Simulation summary

| formula | symmetry | case | functional | remark | result |
|---|---|---|---|---|---|
| amorphous In-Zn oxide (In:Zn = 1:1) | - | Zn atom (bonded to 4 O; to 5 O without the defect; 2.32 Å from the defect) at an O vacancy holding one H (charge +1; as H on metal; the missing O was bonded to 1 In and 3 Zn; nearest metals Zn at 2.0 Å, In at 2.2 Å, Zn at 2.3 Å, In at 3.0 Å and Zn at 3.1 Å) | LAK on r2SCAN geometries | such values missed their lab check; a learned potential made the glass; includes a lasting rearrangement of the glass | QCC C_Q for Zn-67 26.4 MHz |
| amorphous In-Ga-Zn oxide (In:Ga:Zn = 1:1:4) | - | O atom (bonded to 1 In, 1 Ga and 2 Zn; 3.05 Å from the defect) at an O vacancy with one H 3.0 Å away (charge -1; as H on metal; the missing O was bonded to 1 In and 2 Zn; the metals nearest to the vacant site are In at 1.5 Å, Zn at 1.7 Å, Zn at 2.6 Å, Ga at 3.1 Å and Zn at 3.1 Å) | LAK on r2SCAN geometries | such values missed their lab check; a learned potential made the glass; metals trap two of the electrons, and in HSE06 such forms are almost never as stable as charge +1 | ¹⁷O C_Q -2.02 MHz |
| on-surface decomposition of Al(CH3CH(CH2)CH3)2Cl* to Al(CH3CH(CH2)CH3)2* and Cl* on D0₂₃ ZrAl3(110) with Al termination | - | - | RPBE//rev-vdW-DF2 | this method puts whole depositions too far uphill | reaction energy with each species adsorbed separately -0.24 eV |
| Si(001)/SiO2 interface, model 3 | - | Si dangling bond (backed by three Si, a centre of the Pb family) near the interface, 0.9 Å into the Si from interface 1, total charge 0, reaction: Si-H + H2O → Si-OH + H2 | r2SCAN + transition-state theory with a kT/h prefactor | one path at one site in one model; the reactants have a lower arrangement; not checked against measurements | base-10 logarithm of the zero-point-corrected forward rate in s⁻¹ at 125 °C -1.1; base-10 logarithm of the zero-point-corrected forward rate in s⁻¹ at 400 °C 4.8 |
| TiN(100) (clean surface) | - | surface Ti atom (bonded to 5 N, and to C of the adsorbate; 0.1 Å below the adsorbate-free surface's top heavy atom) beside the adsorbed product of the step CCTBA → CO* + C11H10Co2O5* (CCTBA dissociates at its Co-C bond), 0.86 nm⁻² coverage | PBEsol ΔSCF on r2SCAN+rVV10 geometries | its lab check passed, but had no case like this; the product may have lower forms | Ti 2p3/2 relative binding energy (substrate line set to zero) -0.10 eV |
| near-interfacial O_i defect in an a-Al2O3/a-InGaZnO4 stack | - | depth 1.5 Å in a-InGaZnO4 from interface 2, q = 0: 1 Al and 1 O neighbours, q = -2: 1 Al and 2 In neighbours | HISS | one site in one model; includes a wider rearrangement of the stack; not converged with the cell's size; the same calculation in HSE06 missed its lab check | effective correlation energy U (negative for negative-U behavior), charge state -1 -0.55 eV |
| single Sn adatom at a close-packed step of fcc Co(100) | - | - | RPBE | - | nearest-neighbour distance to Co at the foot of the step 2.66 Å; atoms-in-molecules (Bader) charge at the step foot 0.20 e; magnitude of the Hirshfeld spin moment at the step's foot 0.15 μB |
| 4H-SiC(0001), with one OH on each top Si atom | - | reaction O-H* + AlMe3 → O-AlMe2* + CH4 (first ligand exchange), 0.98 nm² cell | HSE06-D3(BJ)//r2SCAN+rVV10 | not checked against measurements; on the hexagonally stacked one of this polytype's two terraces | E_ads before reaction (negative = bound) -0.82 eV; reaction energy with reactants and products at infinite separation -2.37 eV; energy change on going from infinitely separated reactants to surface-bound products, before any desorb -2.54 eV; desorption energy of the gas-phase product 0.17 eV |
| cubic BAs | F-43m | Fe at the B position (Fe_B), charge-state-specific ground-state geometry | DFT-r2SCAN | the spin is unsure; not checked against measurements | ε(0/−) − Ev 0.45 eV; pressure coefficient of the (0/-1) transition level relative to the valence band maximum -7 meV/GPa; linear pressure coefficient of E_CBM − ε(0/-1) 0 meV/GPa |
| (101)-oriented α-cristobalite SiO2 with 2.4 O–TMS and 2.4 OH surface groups per 100 Å² | - | band of the bend of OH bonded to Si (mixed with the Si-O stretch of OH bonded to Si; motion of the slab's own bonds; one mode per cell) at the reacting site before the step O-H* + SiMe3(NMe2) → O-SiMe3* + HNMe2, 1.6 nm² per periodic cell | DFT-PBEsol | such values missed their lab check in r2SCAN+rVV10; one of several forms of this termination; less sure, as it couples to atoms that were held | harmonic vibrational frequency 842 cm⁻¹ |
| gaseous Pd(NH2)(acac) | - | name: (acetylacetonato)(amido)palladium | binary-encounter-Bethe (BEB) theory on Hartree-Fock orbitals with an ωB97M-V threshold | not checked against measurements | kiz (Maxwellian, Te = 2 eV) 5.6e-16 m³/s; kiz (Maxwellian, Te = 3 eV) 4e-15 m³/s; kiz (Maxwellian, Te = 5 eV) 2.5e-14 m³/s; kiz (Maxwellian, Te = 10 eV) 1.3e-13 m³/s |
| amorphous Ga-Zn oxide (Ga:Zn = 5:1) | - | O atom (bonded to 2 Ga and 1 Zn; 3.86 Å from the defect) at interstitial H (charge -1; as H on metal; nearest metals Zn at 1.6 Å, Ga at 1.7 Å, Ga at 3.0 Å, Ga at 3.1 Å and Ga at 3.6 Å) | DFT-r2SCAN | not checked against measurements; a learned potential made the glass; usually not the lowest form at this charge; without the cell's charged background, about 0.2 eV higher per unit of positive charge; with the core hole its sign may differ | initial-state O 1s core-level binding energy shift relative to the O average in the defect-free film -0.54 eV; initial-state ΔBE(O 1s) vs. the same atom without the defect 0.04 eV |
| amorphous mixed oxide of indium, gallium and zinc in the atomic proportions 1:3:2 | - | Zn atom (bonded to 4 O at 1.97 to 2.19 Å), quenched structure 8, no defects | HSE06 on r2SCAN geometries | such values missed their lab check; a learned potential made the glass | QCC C_Q for Zn-67 24.9 MHz |
| thermal ALD of Ti5Si3 on Si/Ti-terminated Ti5Si3(0001) from TiCpCl3, then SiH3Cl | - | doses: 10 Pa for 2 s then 100 Pa for 10 s, with 5 s purges | a mean-field microkinetic model on r2SCAN+rVV10//rev-vdW-DF2 (worse than guessing on published processes) | this model missed its lab check; the model has no sink for the precursor's carbon, so any that stays limits growth; no growth of Ti5Si3; that may be false, as this functional puts deposition too far uphill | net per-cycle Si growth at 100 °C 0.0066 atoms/nm²; net per-cycle Ti growth at 100 °C 0.00 atoms/nm² |
| wurtzite GaN | - | Li–In defect pair (Li_Ga–In_Ga), charge 0, spin 1, about C1 symmetry, nucleus: Ga with 4 N at 1.92 to 1.94 Å, 1.94 Å from the atom with the most spin | r2SCAN on HSE06 geometries | - | CQ(⁶⁹Ga) 11.5 MHz; net spin within the atom's Voronoi cell -0.006 electrons |
| amorphous indium gallium oxide with an atomic In:Ga ratio of 2:1 | - | Ga atom (bonded to 5 O at 1.89 to 2.07 Å), quenched structure 8, no defects | DFT-r2SCAN | such values missed their lab check; a learned potential made the glass | gallium-71 quadrupolar coupling C_Q -10.4 MHz; quadrupolar asymmetry parameter ηQ 0.86 |
| gas-phase protolysis Hf(N(CH3)2)4 + (CH3)2NNH2 → Hf(CH3N(CH3)NH)(N(CH3)2)3 + HN(CH3)2 | - | - | PW6B95-D3(BJ)//ωB97X-D3(BJ) | the same calculation in ωB97M-V missed its lab check on activation energies | ΔH‡(298 K) relative to separated reactants on the singlet surface -21.7 kJ/mol |
| polar orthorhombic (Pca21) Hf0.75Zr0.25O2 with Ca on 6.25% of the cation sites and compensating vacancies on 3.12% of the O sites | - | fully relaxed, one Hf23Zr7Ca2O62 special quasirandom structure (SQS), single-domain, x_1 along the long axis and x_3 along P, with P referenced to fluorite | DFT-r2SCAN | not checked against measurements | stiffness tensor element c44 86 GPa; stiffness tensor element c55 76 GPa; stiffness tensor element c66 108 GPa |
| Al2O3 (amorphous) on In2O3(001) (bixbyite) | - | In atom (bonded to 5 O at 2.14 to 2.33 Å and 1 In at 2.88 Å; 3.9 Å from the defect's centre; 1.3 Å into the bixbyite In2O3 from the interface) at an O vacancy with 2 N in place of 2 O beside it (charge +4; 0.9 Å into the amorphous Al2O3 from the interface) in a stack | DFT-HSE06 | one small model of the interface; includes a wider rearrangement of the stack; atoms move off their sites | q_In (IAO, ground state) 1.03 e |
| earliest intermediate in the Br2 oxidation, in water, of the In-P linkage of the InP cluster model In(OH)2(H2O)-PH2 | - | 3 further explicit waters, etchant at 1 mol/L, multistep oxidation; at this point: with the bond whole and no new group other than water on the metal after the oxidant has split | ωB97M-V/SMD//B3LYP-D4 | - | In-P Wiberg bond order (bond to the leaving group) 0.28; charge of the central In in Knizia's intrinsic atomic orbital scheme 1.54 e; net atomic charge of the leaving P from IAO population analysis 0.35 e |
| near-interfacial V_O defect containing 2 added H atoms, a-Al2O3 on a-SiO2 | - | 2.6 Å into the a-Al2O3 from interface 1 | HISS | one site in one model; shallow levels aren't counted; the passivant doesn't stay bonded at the defect; includes a wider rearrangement of the stack | most stable defect charge state with the Fermi energy at the amorphous Al2O3 valence-band edge 4 e; equilibrium defect charge in the n-type limit, EF = EC of amorphous Al2O3 0.00 e |
| clean Ru(0001) | - | band of the symmetric Ru-C stretch of CH3 bonded to three Ru (2 modes per cell) at the reacting site before the step AlMe2* → AlMe* + Me* (earlier: AlMe3 monomer dissociates at its bond to Me), 1.0 nm² per periodic cell | rev-vdW-DF2 | one Me had left the Al atom beforehand, which the equation doesn't show; other bonds also changed, which the equation doesn't show | mean bond distance of the stretching bonds 2.290 Å |
| CH3-precovered (7.2 nm⁻²), Al-terminated Al3Ta(110) with adsorbed Al(C2H5)3 | - | slab cell with a surface area of 1.4 nm² | RPBE//rev-vdW-DF2 | the same calculation in rev-vdW-DF2 missed its lab check on clean surfaces; it may split as it lands; an adsorbed state may be short-lived; the layer has a lower arrangement that the search missed; it binds differently on the clean surface | coverage-induced change in adsorption energy from the clean surface (positive if weaker) 0.47 eV |
| surface reaction HCO_ads → CO_ads + H_ads on RuAl(110), Al/Ru termination | - | - | optB88-vdW//rev-vdW-DF2 | not checked against measurements | reaction energy with each species adsorbed separately -0.86 eV |
| CH3 adsorbed on Si-terminated C54-TiSi2(111) precovered with 3.9 (Cp) per nm² | - | 1.82 nm² cell | rev-vdW-DF2 | this method missed its lab check on clean surfaces; the layer has a lower arrangement that the search missed | E_ads (negative if bound) -1.98 eV |
| Br-substituted bixbyite Y2O3(111) (initially bare, 6.2 O nm⁻² replaced, 2 Br for each) | - | removal of one surface atom as YBr3(g), 1.94 nm² slab cell | rev-vdW-DF2//r2SCAN+rVV10 | not checked against measurements; a rebuilt layer, which a real surface needn't reach; an upper bound | removal energy of the most easily removed site found, with surface species providing any ligands 2.34 eV |
| anatase TiO2 with 1 Pb for Ti and 2 interstitial H in 16 formula units | - | lowest arrangement found, stress-free, space group C2, the ideal anatase cell's axes a ≤ b | DFT (LDA) | the same calculation in r2SCAN+rVV10 missed its lab check | soft TO mode frequency for E ∥ a 251 cm⁻¹; wavenumber of the soft transverse optical phonon polarised along b 251 cm⁻¹; soft-mode frequency along the c axis 358 cm⁻¹; a-axis soft-mode contribution normalized to the a-axis ionic dielectric constant 0.11; fractional soft-mode contribution to ε_ion along b 0.11; c-axis soft-mode contribution normalized to the c-axis ionic dielectric constant 0.13 |
| aqueous conversion of [WF2(OH)2(H2O)2] (distorted octahedral, triplet) to [WF2(OH)2(H2O)] (trigonal bipyramidal, triplet) | - | liquid water as the balancing species | r2SCAN-D4/SMD//B3LYP-D4 with no outer waters | not checked against measurements | standard free energy change ΔG° at 25 °C 17.0 kJ/mol |
| clean Ti(0001) | - | ordered monolayer of the amine C18H39N (R-NH2 → RNH2*, R = octadecyl), surface density 3.85 molecules per nm², 2 in each cell | BEEF-vdW on rev-vdW-DF2 geometries | this kind of calculation missed its lab check; r2SCAN+rVV10's magnetism here may be an artefact; such changes were mostly too negative; without spin, though the layer may be magnetic | ΔΦ -2.38 eV |
| chlorine-passivated Si0.5Ge0.5(100)-2×1 surface with a single Cl bonded to every dimer atom | - | etch step H(g) → H (on the site's neighbour Ge), with the surface's Si-Ge parted (the first reaction of H• near the Si-Ge back bond of (*Ge)2SiCl2; once the site has reacted with 1 Cl2), near the site: one Ge that starts bonded to Si at 2.37, Si at 2.39, Si at 2.42 and Ge at 2.47 Å, 1.22 nm² cell | RPBE//r2SCAN+rVV10 | not checked against measurements; includes the strain of a crowded layer; one random arrangement of the alloy | E_ads of the reactant (negative if bound) 0.10 eV; energy change on forming the product from the separated reactants -1.01 eV |
| (CH3)2NNH2 adsorbed on Mo(110) precovered with 1.7 C6H6 per nm² | - | 1.75 nm² cell | rev-vdW-DF2 | this method missed its lab check on clean surfaces; the clean surface's cell may differ in width | coverage-induced change in adsorption energy from the clean surface (positive if weaker) 0.42 eV |
| aqueous cleavage of the Si-O bond of Si(OH)-O at a corner of the cage Si4O6, whose other corners bear H (a cluster model of SiO2) by water (helped by H3PO4) | - | 1 M etchant, 3 more waters treated explicitly, associative channel | LC-ωPBE-D3(BJ)/SMD//B3LYP-D4 | this method missed its lab check; the change with temperature is unreliable | log10 of the per-bond transition state theory rate in s⁻¹ at 80 °C in 1 M etchant 2.9; log10 of the per-bond transition state theory rate in s⁻¹ at 160 °C in 1 M etchant 2.8 |